Simulation summary

At the a collision-limit estimate on r2SCAN-D4//PBE0-D3(BJ) level, the gas-phase reaction [La(nPr)3]2 → 2 La(nPr)3 (remark: not checked against measurements) shows a log10 of an upper bound on the high-pressure rate constant in s⁻¹ (200 °C) of 0.3, a log10 of an upper bound on the high-pressure rate constant in s⁻¹ (300 °C) of 3.6 and a log10 of an upper bound on the high-pressure rate constant in s⁻¹ (400 °C) of 5.9.

According to a collision-limit estimate on ωB97M(2)//PBE0-D3(BJ), the gas-phase reaction SiHCl3 → SiHCl2 + Cl (remark: not checked against measurements) has a log10 of an upper bound on the high-pressure rate constant in s⁻¹ (200 °C) of -33.6, a log10 of an upper bound on the high-pressure rate constant in s⁻¹ (300 °C) of -24.7 and a log10 of an upper bound on the high-pressure rate constant in s⁻¹ (400 °C) of -18.4.